First-principles data

zinc-blende Ge0.5Si0.5 (space group F-43m, #216), substitutional Be on the Ge site, ordered approximant, net defect charge -2 e | r²SCAN | shortest Be–Si distance around Be (×4): 2.21 angstrom | Be–Si bond-stretching force constant (4 nearest Si neighbours): 5.7 eV/Å²